DFT results

formula, symmetry, case, method, remark, result
Al6Ca4O13, "I-43m, #217", "Na replacing Al (Na_Al), 1 of 12 replaced", LDA, -, net spin moment of the cell 2 μB; largest spin moment on one atom 0.335 μB
Mg2Ba2Sb2O, "P63/mmc, #194", "neutral Ba vacancy (V_Ba) (6-fold site), supercell size: 42 atoms", vdW-DF2, "doubtful: the moment doesn't fit the electron count, so bands are partly filled on this k-mesh", net spin moment of the cell 0.862 μB; largest spin moment on one atom 0.097 μB
Cd5MgSe2Te4, "P3m1, #156", "neutral Cd vacancy (V_Cd) (site 5 of 5), supercell size: 36 atoms", r2SCAN, "doubtful: the moment doesn't fit the electron count, so bands are partly filled on this k-mesh", net spin moment of the cell 1.265 μB; largest spin moment on one atom 0.219 μB
ZnTe, "Pmmn, #59", "In replacing Zn (In_Zn) (site 1 of 2), 1 of 12 replaced", PBEsol, doubtful, net spin moment of the cell 0.219 μB; largest spin moment on one atom 0.041 μB
CrZnScO4, "Imma, #74", "neutral Cr antisite on the Sc site (Cr_Sc), supercell size: 28 atoms", r2SCAN+rVV10, -, net spin moment of the cell 3 μB; largest spin moment on one atom 2.570 μB
Ti2Mg2CaO7, "Imm2, #44", "neutral Ti vacancy (V_Ti), supercell size: 24 atoms", PBEsol, -, net spin moment of the cell 4 μB; largest spin moment on one atom 0.874 μB
Fe3B7O13Cl, R3c, "neutral B vacancy (site 3 of 3), 48-atom cell", PBEsol+SOC, -, "net spin moment of the cell 26.98 μB; largest spin moment on one atom 3.822 μB; largest orbital moment on one atom, in size 0.137 μB"
PtMnBaO6, "P312, #149", "neutral H interstitial defect (H_i), supercell size: 27 atoms", r2SCAN+rVV10, -, net spin moment of the cell 4 μB; largest spin moment on one atom 2.422 μB
NbLaBa2O6, "P21/c, #14", "neutral Ba vacancy (V_Ba), supercell size: 40 atoms", PBEsol, doubtful, net spin moment of the cell 2 μB
alpha-cristobalite SiO2, "P41212, #92", "Pd replacing Si (Pd_Si), 1 of 8 replaced", TASK, -, net spin moment of the cell 2 μB; largest spin moment on one atom 0.796 μB
K2NaCrF6, Fm-3m, "Co substituting for Cr, 1 in 4", PBEsol, "doubtful: the moment doesn't fit the electron count, so bands are partly filled on this k-mesh", net spin moment of the cell 12.27 μB; largest spin moment on one atom 2.934 μB
ScHf2NbO8, I-4, "neutral Sc-on-Hf antisite (8-fold site), 24-atom cell", LDA, "doubtful: the moment doesn't fit the electron count, so bands are partly filled on this k-mesh", net spin moment of the cell 0.802 μB; largest spin moment on one atom 0.085 μB
ordered Cd0.875Hg0.125Se0.875Te0.125, "P3m1, #156", "Au replacing Cd (Au_Cd) (site 1 of 7), 1 of 21 replaced", r2SCAN, doubtful, net spin moment of the cell 0.426 μB; largest spin moment on one atom 0.059 μB
CaRuO4, I41/amd, "Mg substituting for Ca, 1 in 6", PBEsol, -, net spin moment of the cell 0.000 μB; largest spin moment on one atom 0.813 μB
AgAuK2O4, "Amm2, #38", "neutral Au vacancy (V_Au), supercell size: 32 atoms", r2SCAN+D3(BJ), doubtful: it relaxed to a cell whose proportions differ from the given one's by over 8%, net spin moment of the cell 3 μB; largest spin moment on one atom 0.730 μB
PbGe2Br6, "R-3m, #166", "neutral Ge vacancy (V_Ge), supercell size: 36 atoms", LDA, "doubtful: the moment doesn't fit the electron count, so bands are partly filled on this k-mesh", net spin moment of the cell 1.54 μB; largest spin moment on one atom 0.162 μB
Mo4S5Se3, P3m1, "Sb substituting for S (site 1 of 5), 6.67% Sb", vdW-DF-cx, doubtful, net spin moment of the cell 0.208 μB; largest spin moment on one atom 0.049 μB
BiCaO2I, "I4mm, #107", "In replacing Ca (In_Ca), 1 of 5 replaced", PBEsol, "doubtful: the moment doesn't fit the electron count, so bands are partly filled on this k-mesh", net spin moment of the cell 0.853 μB; largest spin moment on one atom 0.157 μB
haydeeite (MgH6Cu3O6Cl2), -, "neutral Cu vacancy (V_Cu), supercell size: 36 atoms", LDA, doubtful, net spin moment of the cell 0.000 μB; largest spin moment on one atom 0.000 μB
Ni5LiCs4S8, "Pm, #6", near configuration, r2SCAN, "doubtful: the moment doesn't fit the electron count, so bands are partly filled on this k-mesh", net spin moment of the cell 1.84 μB; largest spin moment on one atom 0.547 μB
CaWO4, I41/a, "Hf substituting for Ca, 25% Hf", PBEsol+SOC, "doubtful: the moment doesn't fit the electron count, so bands are partly filled on this k-mesh", "net spin moment of the cell 1.055 μB; largest spin moment on one atom 0.667 μB; largest orbital moment on one atom, in size 0.082 μB"
ordered Cd0.875Hg0.125S0.25Se0.75, "P3m1, #156", "neutral Cd vacancy (V_Cd) (site 2 of 3), supercell size: 32 atoms", r2SCAN, "doubtful: the moment doesn't fit the electron count, so bands are partly filled on this k-mesh", net spin moment of the cell 0.730 μB; largest spin moment on one atom 0.120 μB
ordered YIn0.5Al0.5N2, "Pm, #6", "neutral N vacancy (V_N) (site 4 of 4), supercell size: 32 atoms", vdW-DF, "doubtful: the moment doesn't fit the electron count, so bands are partly filled on this k-mesh", net spin moment of the cell 0.854 μB; largest spin moment on one atom 0.108 μB
rhombohedral LaGaO3, R-3c, "Ti substituting for Ga, 12.5% Ti", PBEsol, -, net spin moment of the cell 1 μB; largest spin moment on one atom 0.579 μB
delafossite AlAgO2, "R-3m, #166", "vanadium replacing Ag, 1 of 7 replaced", optB88-vdW+U+SOC, -, "net spin moment of the cell 2 μB; largest spin moment on one atom 2.011 μB; largest orbital moment on one atom, in size 0.006 μB"
PoSbBr, "P3m1, #156", "Ta replacing Po (Ta_Po), 1 of 9 replaced", HSE12, -, net spin moment of the cell 1 μB; largest spin moment on one atom 0.678 μB
V2CaO5, "P21/m, #11", "Se replacing O (Se_O) (next to 3 V), 1 of 20 replaced", LDA, -, net spin moment of the cell 0.000 μB; largest spin moment on one atom 1.021 μB
delafossite InAgO2, -, "Se replacing Ag (Se_Ag), 1 of 16 replaced", r2SCAN+D3(BJ), -, net spin moment of the cell 1 μB; largest spin moment on one atom 0.252 μB
hexagonal Gd2O3, P-3m1, "F substituting for O (6-fold site), 1 in 18", r2SCAN, doubtful, net spin moment of the cell 83.62 μB; largest spin moment on one atom 6.891 μB
Cs4RhO4, I4/m, "N substituting for O, 1 in 16", r2SCAN+rVV10, not the ground state, net spin moment of the cell 9 μB; largest spin moment on one atom 1.467 μB
Sb4Se3Te3, -, "Pb substituting for Sb (site 2 of 4) in a sheet, 1 in 8", TPSS, "doubtful: the moment doesn't fit the electron count, so bands are partly filled on this k-mesh", net spin moment of the cell 0.725 μB; largest spin moment on one atom 0.059 μB
FeBa3N3, "P63/m, #176", "O replacing N (O_N), 1 of 12 replaced", HSE12s, -, net spin moment of the cell 0.990 μB; largest spin moment on one atom 2.735 μB